First-principles data

r2SCAN with HSE06 band edges gives an interstitial H atom in calcium fluoride (CaF2) in Fm-3m, No. 225 (dopant-favourable growth limit, μ_H − μ_H(elemental) = -0.71 eV) (remark: not checked against measurements) an E_form at the VBM (q = +1) of -2.87 eV, an E_form at the VBM (q = 0) of 3.12 eV, an E_form at the VBM (q = -1) of 8.87 eV and a defect formation energy with EF halfway between the VBM and CBM of 1.85 eV.

r2SCAN with HSE06 band edges predicts that a Sb substitutional in α-germanium (at the chemical-potential limit giving the lowest formation energy, Δμ(Sb) = 0 eV, Δμ(Ge) = 0 eV (elemental references)) (remark: an unsure finite-size correction; not checked against measurements) has an E_form at the VBM (q = +1) of 0.34 eV, an E_form at the VBM (q = -1) of 2.53 eV and a defect formation energy with EF halfway between the VBM and CBM of 0.71 eV.

r2SCAN with HSE06 band edges gives an interstitial Li atom in ordered Ge0.25Si0.75 in P-4m2, No. 115 (ordered alloy, under the most favorable growth conditions for the defect, Δμ_Li = -0.6 eV relative to the elemental phase) (remark: a lower state may be missing; not checked against measurements) an E_form at the VBM (q = +1) of 0.04 eV and a defect formation energy with EF halfway between the VBM and CBM of 0.50 eV.

r2SCAN with HSE06 band edges gives Ge on the Zr site in ordered Hf0.5Zr0.5O2 in P21, No. 4 (chemically ordered alloy, growth conditions giving the lowest formation energy, Δμ(Ge) = -3.38 eV, Δμ(Zr) = -9.04 eV with respect to elemental Ge and Zr) (remark: not checked against measurements) an E_form at the VBM (q = +2) of -0.38 eV, an E_form at the VBM (q = 0) of 1.32 eV, an E_form at the VBM (q = -1) of 5.35 eV, an E_form at the VBM (q = -2) of 8.87 eV and a defect formation energy with EF halfway between the VBM and CBM of 1.32 eV.

r2SCAN with HSE06 band edges gives an interstitial Ru atom in ordered Ga0.125Al0.875N in Cm, No. 8 (ordered alloy, under the most favorable growth conditions for the defect, Δμ_Ru = -0.79 eV relative to the elemental phase) (remark: a lower state may be missing; not checked against measurements) an E_form at the VBM (q = +1) of 6.56 eV, an E_form at the VBM (q = 0) of 10.08 eV, an E_form at the VBM (q = -1) of 14.10 eV, an E_form at the VBM (q = -2) of 18.89 eV and an E_form at the VBM (q = -3) of 24.48 eV.

r2SCAN+rVV10 with HSE06 band edges predicts that Au on the B site in h-boron nitride in P63/mmc, No. 194 (at the chemical-potential limit giving the lowest formation energy, Δμ(Au) = 0 eV, Δμ(B) = -1.77 eV (elemental references)) (remark: not converged with the cell's size; an unsure finite-size correction; not checked against measurements) has an E_form at the VBM (q = +2) of 7.63 eV.

r2SCAN with HSE06 band edges predicts that an interstitial Si atom in zinc-blende ZnSe in F-43m, No. 216 (dopant-favourable growth limit, μ_Si − μ_Si(elemental) = 0 eV) (remark: a lower state may be missing; not checked against measurements) has an E_form at the VBM (q = +2) of 1.51 eV, an E_form at the VBM (q = +1) of 2.90 eV, an E_form at the VBM (q = 0) of 4.34 eV, an E_form at the VBM (q = -1) of 6.71 eV and a defect formation energy with EF halfway between the VBM and CBM of 3.93 eV.

r2SCAN with HSE06 band edges gives an interstitial As atom in 4H-silicon carbide (dopant-favourable growth limit, μ_As − μ_As(elemental) = 0 eV) (remark: a lower state may be missing; the guest may have taken a host atom's site; an unsure finite-size correction; not checked against measurements) an E_form at the VBM (q = +5) of 4.24 eV.